First-principles data

Formula  Space group  Case  Method  Result
orthorhombic Hg2BeTe3  Cmc21, orthorhombic  carriers: electrons, level: amset, length: 16, thickness: 5, oxide: 1, gates: 2, supply: 0.7, off: -8  r²SCAN  subthreshold swing of the n-type transistor 68 mV per decade; drain-induced barrier lowering of the n-type transistor 53 mV/V; mobility of electrons along the channel 834 cm²/(V s); rate at which polar phonons scatter the channel's electrons 27.0 per ps
cubic MgHg3Te4  P-43m, cubic  -  HSEsol  energy of formation -0.45 eV per atom
Y3MoO6  R-3  -  HSE06  energy of formation -3.21 eV per atom
Mg2Ni2Ge  C2/c  -  r²SCAN  density 5.26 g/cm³; energy above competing phases 55 meV/atom; cohesive energy 3.62 eV/atom; states at Fermi level 0.48 per eV per atom